Calculated properties

LiBaScP₂ (I-4m2) by HSE06 hybrid DFT -> average electron effective mass 0.41 m_e
CaGaAlS₄ (Cmcm) by r2SCAN meta-GGA -> average electron effective mass 0.49 m_e
Na₅H₃F₂ (C2/m) by HSE06 hybrid DFT -> average electron effective mass 0.69 m_e
NaSbTe₂ (R3m) by GGA-PBEsol -> average electron effective mass 0.13 m_e
SrBeSbH (P3m1) by DFT-LDA -> average electron effective mass 0.60 m_e
BaSr₃S₄ (P4/mmm) by M11-L -> average electron effective mass 0.51 m_e
C₂BiSbO₆ (R3m) by rVV10 -> average electron effective mass 0.39 m_e
Ga₂B₂AsPSb₂ (C2) by DFT-LDA (remark: doubtful: the gap is so narrow that the bands may be inverted) -> average electron effective mass 0.26 m_e
ScAgS2 (P-421m) by r2SCAN meta-GGA (remark: doubtful) -> average electron effective mass 1.97 m_e
BaCaTi2O6 (R3) by r2SCAN meta-GGA (remark: doubtful) -> average electron effective mass 3.97 m_e
Mg₂Pb₄TeSSe₄ (C2/m) by r2SCAN+rVV10 -> average electron effective mass 0.22 m_e
NaAgPbSnCl₆ (R3) by r2SCAN+SOC -> average electron effective mass 1.80 m_e
CsNO3 (R3m) by GGA-PBEsol -> average electron effective mass 2.53 m_e
CdZn₃Te₂Se₂ (Pmm2) by r2SCAN meta-GGA -> average electron effective mass 0.11 m_e
LaHAt₂ (P6₃/mmc) by TASK -> average electron effective mass 1.29 m_e
K₂NaNbSe₄ (I-42m) by MS1 -> average electron effective mass 0.90 m_e
Zr₂SSe₃ (P-1) by r2SCAN+rVV10 (remark: doubtful) -> average electron effective mass 0.46 m_e
AlGaTe₃ (Cc) by GGA-PBEsol -> average electron effective mass 0.28 m_e
MgZnCdSe₂Te (P1) by vdW-DF-cx -> average electron effective mass 0.12 m_e
LaAuSe₂ (Pnnm) by GGA-PBEsol -> average electron effective mass 0.33 m_e
InPbI₂Br (Cm) by GGA-PBEsol -> average electron effective mass 0.45 m_e
LaGaSe2 (Pmn21) by HSE06 hybrid DFT -> average electron effective mass 0.77 m_e
ScInN₂ (P-3m1) by DFT-LDA -> average electron effective mass 0.37 m_e
B5N4P (I-4) by LAK (remark: doubtful) -> average electron effective mass 0.38 m_e